r²SCAN + SOC gives AlMgLa3Te7 (#173) an energy separation of the spin-split valence bands of 6 meV, a k-linear spin-splitting coefficient of the valence band of 0.15 eV Å and a conduction-band spin splitting of 13 meV. r²SCAN + SOC gives Ca2ZnZrS5 (Cmc21) an energy separation of the spin-split valence bands of 0.00 meV and a conduction-band spin splitting of 0.00 meV. r²SCAN + SOC predicts that KSb3O4Cl2 (Amm2) has an energy separation of the spin-split valence bands of 11 meV, a conduction-band spin splitting of 26 meV and a linear spin-splitting coefficient of the conduction band of 0.53 eV Å. r²SCAN + SOC predicts that In2Rb2As2O7 (#164) has an energy separation of the spin-split valence bands of 0.00 meV, a k-linear spin-splitting coefficient of the valence band of 0.00 eV Å, a conduction-band spin splitting of 0.00 meV and a linear spin-splitting coefficient of the conduction band of 0.00 eV Å. r²SCAN + SOC predicts that monazite-type calcium sulfate has an energy separation of the spin-split valence bands of 0.00 meV, a k-linear spin-splitting coefficient of the valence band of 0.00 eV Å, a conduction-band spin splitting of 0.00 meV and a linear spin-splitting coefficient of the conduction band of 0.00 eV Å. r²SCAN + SOC predicts that Mo2TlRbO8 (#164) has an energy separation of the spin-split valence bands of 0.00 meV, a k-linear spin-splitting coefficient of the valence band of 0.00 eV Å, a conduction-band spin splitting of 0.00 meV and a linear spin-splitting coefficient of the conduction band of 0.00 eV Å. r²SCAN + SOC predicts that C14H10CdO6 (#13) has an energy separation of the spin-split valence bands of 0.00 meV, a k-linear spin-splitting coefficient of the valence band of 0.00 eV Å, a conduction-band spin splitting of 0.00 meV and a linear spin-splitting coefficient of the conduction band of 0.00 eV Å. r²SCAN + SOC gives SrUO4 (Pbcm) an energy separation of the spin-split valence bands of 0.00 meV, a k-linear spin-splitting coefficient of the valence band of 0.00 eV Å, a conduction-band spin splitting of 0.00 meV and a linear spin-splitting coefficient of the conduction band of 0.00 eV Å. r²SCAN + SOC predicts that C5H5BrCuIN2 (P21/c) has an energy separation of the spin-split valence bands of 0.00 meV, a k-linear spin-splitting coefficient of the valence band of 0.00 eV Å, a conduction-band spin splitting of 0.00 meV and a linear spin-splitting coefficient of the conduction band of 0.00 eV Å. r²SCAN + SOC predicts that K2Pb(SeO3)2 (R-3m) has an energy separation of the spin-split valence bands of 0.00 meV, a k-linear spin-splitting coefficient of the valence band of 0.00 eV Å, a conduction-band spin splitting of 0.00 meV and a linear spin-splitting coefficient of the conduction band of 0.00 eV Å. r²SCAN + SOC predicts that C14H12BrClN2O4 (#4) has an energy separation of the spin-split valence bands of 21 meV, a k-linear spin-splitting coefficient of the valence band of 0.20 eV Å and a conduction-band spin splitting of 0.00 meV. r²SCAN + SOC predicts that BiNaP4O12 (#14) has an energy separation of the spin-split valence bands of 0.00 meV, a k-linear spin-splitting coefficient of the valence band of 0.00 eV Å, a conduction-band spin splitting of 0.00 meV and a linear spin-splitting coefficient of the conduction band of 0.00 eV Å. r²SCAN + SOC gives β-LiUO6As (#2) an energy separation of the spin-split valence bands of 0.00 meV, a k-linear spin-splitting coefficient of the valence band of 0.00 eV Å, a conduction-band spin splitting of 0.00 meV and a linear spin-splitting coefficient of the conduction band of 0.00 eV Å. r²SCAN + SOC predicts that Sn5O(PO4)6 (R-3) has an energy separation of the spin-split valence bands of 0.00 meV, a k-linear spin-splitting coefficient of the valence band of 0.00 eV Å, a conduction-band spin splitting of 0.00 meV and a linear spin-splitting coefficient of the conduction band of 0.00 eV Å. r²SCAN + SOC gives NaSr2InCl6 (R3) an energy separation of the spin-split valence bands of 2 meV, a conduction-band spin splitting of 0.00 meV and a linear spin-splitting coefficient of the conduction band of 0.07 eV Å. r²SCAN + SOC gives GaSO5H (#15) an energy separation of the spin-split valence bands of 0.00 meV, a k-linear spin-splitting coefficient of the valence band of 0.00 eV Å, a conduction-band spin splitting of 0.00 meV and a linear spin-splitting coefficient of the conduction band of 0.00 eV Å.